{"formula": "La5Bi3", "sg": "P6_3/mcm", "xc": "r2SCAN+rVV10", "mass density [g/cm3]": 8.06, "E_hull (compound itself excluded from the hull) [meV atom⁻¹]": 12, "E_coh per atom [eV/atom]": 4.61}
{"formula": "cubic spinel cadmium dichromium tetraoxide", "observed": "density 5.79 g/cm³ (cubic, 290 K)", "xc": "DFT (r2SCAN)", "mass density [g/cm3]": 5.84, "E_hull (compound itself excluded from the hull) [meV atom⁻¹]": -32, "E_coh per atom [eV/atom]": 4.90}
{"formula": "Ga2SiS", "sg": "I-42d", "xc": "DFT (r2SCAN)", "mass density [g/cm3]": 3.85, "E_hull (compound itself excluded from the hull) [meV atom⁻¹]": 51, "E_coh per atom [eV/atom]": 3.66}
{"formula": "MgCd2O3", "sg": "Cmc2_1", "xc": "DFT (r2SCAN)", "mass density [g/cm3]": 5.64, "E_hull (compound itself excluded from the hull) [meV atom⁻¹]": 85, "E_coh per atom [eV/atom]": 3.81}
{"formula": "Sc2Cu2P3", "sg": "R-3m", "xc": "DFT (r2SCAN)", "mass density [g/cm3]": 4.49, "E_hull (compound itself excluded from the hull) [meV atom⁻¹]": 3, "E_coh per atom [eV/atom]": 4.75, "D(EF) [per eV per atom]": 0.35}
{"formula": "AgAu5Si", "sg": "P4/mmm", "xc": "rev-vdW-DF2", "mass density [g/cm3]": 15.05, "E_hull (compound itself excluded from the hull) [meV atom⁻¹]": -3, "D(EF) [per eV per atom]": 0.31}
{"formula": "copper indium phosphorus selenide", "sg": "R-3", "xc": "r2SCAN+rVV10", "mass density [g/cm3]": 4.92, "E_hull (compound itself excluded from the hull) [meV atom⁻¹]": 0, "E_coh per atom [eV/atom]": 3.31}
{"formula": "Sn5Se7", "sg": "C2/m", "xc": "hybrid DFT (HSE06)", "mass density [g/cm3]": 5.73, "E_hull (compound itself excluded from the hull) [meV atom⁻¹]": 41}
{"formula": "RbSrNb2O6", "sg": "P4/mmm", "xc": "DFT (r2SCAN)", "mass density [g/cm3]": 5.75, "E_hull (compound itself excluded from the hull) [meV atom⁻¹]": -16, "E_coh per atom [eV/atom]": 6.19, "D(EF) [per eV per atom]": 0.18}
{"formula": "LaPtGa3", "sg": "I4mm", "xc": "DFT (r2SCAN)", "mass density [g/cm3]": 8.99, "E_hull (compound itself excluded from the hull) [meV atom⁻¹]": 8, "E_coh per atom [eV/atom]": 4.54, "D(EF) [per eV per atom]": 0.43}
{"formula": "salt of tartar", "sg": "P6_3/mmc", "observed": "K2CO3 (P21/c): density 2428 kg/m³, or 2.428 g/cm³ (293 K)", "xc": "rev-vdW-DF2", "mass density [g/cm3]": 2.36, "E_hull (compound itself excluded from the hull) [meV atom⁻¹]": 16}
{"formula": "NaCo2(SeO4)2(OH)·H2O", "sg": "Cm", "xc": "r2SCAN+rVV10", "mass density [g/cm3]": 4.05, "E_hull (compound itself excluded from the hull) [meV atom⁻¹]": 34, "E_coh per atom [eV/atom]": 4.02}
{"formula": "Nb2CH", "sg": "P3m1", "xc": "DFT (r2SCAN)", "mass density [g/cm3]": 7.41, "E_hull (compound itself excluded from the hull) [meV atom⁻¹]": -32, "D(EF) [per eV per atom]": 0.28}
{"formula": "Li3Ca2SbO6", "sg": "C2/m", "xc": "DFT (r2SCAN)", "mass density [g/cm3]": 3.80, "E_hull (compound itself excluded from the hull) [meV atom⁻¹]": 24, "E_coh per atom [eV/atom]": 4.77}
{"formula": "AgInSeS", "sg": "I2_12_12_1", "xc": "r2SCAN+rVV10", "mass density [g/cm3]": 5.37, "E_hull (compound itself excluded from the hull) [meV atom⁻¹]": 5, "E_coh per atom [eV/atom]": 3.41}
{"formula": "Ba2FeUO6", "sg": "Fm-3m", "xc": "r2SCAN+U", "mass density [g/cm3]": 7.50, "E_hull (compound itself excluded from the hull) [meV atom⁻¹]": -39}
{"formula": "Y4Ga3Ge", "sg": "Pmm2", "xc": "DFT (r2SCAN)", "mass density [g/cm3]": 5.62, "E_hull (compound itself excluded from the hull) [meV atom⁻¹]": -1, "E_coh per atom [eV/atom]": 4.45, "D(EF) [per eV per atom]": 0.50}
{"formula": "Cs3VF8", "sg": "P6_3mc", "xc": "r2SCAN+U", "mass density [g/cm3]": 4.32, "E_hull (compound itself excluded from the hull) [meV atom⁻¹]": 8}
{"formula": "Pr5Os2Ag", "sg": "I4/mcm", "xc": "DFT (PBEsol)", "mass density [g/cm3]": 9.32, "E_hull (compound itself excluded from the hull) [meV atom⁻¹]": 5, "D(EF) [per eV per atom]": 0.88}
{"formula": "SbO(PO4)", "sg": "C2/c", "xc": "DFT (r2SCAN)", "mass density [g/cm3]": 4.43, "E_hull (compound itself excluded from the hull) [meV atom⁻¹]": -105, "E_coh per atom [eV/atom]": 4.82}
{"formula": "Mn3Co4Ge", "sg": "Im-3m", "xc": "DFT (r2SCAN)", "mass density [g/cm3]": 8.53, "E_hull (compound itself excluded from the hull) [meV atom⁻¹]": 48, "E_coh per atom [eV/atom]": 4.24, "D(EF) [per eV per atom]": 0.46}
{"formula": "Fe7Co", "sg": "Im-3m", "xc": "DFT (r2SCAN)", "mass density [g/cm3]": 8.08, "E_hull (compound itself excluded from the hull) [meV atom⁻¹]": 7, "E_coh per atom [eV/atom]": 4.73, "D(EF) [per eV per atom]": 0.75}
{"formula": "PtBe2", "sg": "Fddd", "xc": "DFT (r2SCAN)", "mass density [g/cm3]": 11.35, "E_hull (compound itself excluded from the hull) [meV atom⁻¹]": -31, "E_coh per atom [eV/atom]": 5.07, "D(EF) [per eV per atom]": 0.14}
{"formula": "AgZn2InPo4", "sg": "I-4", "xc": "DFT (r2SCAN)", "mass density [g/cm3]": 7.18, "E_coh per atom [eV/atom]": 2.36, "D(EF) [per eV per atom]": 0.003}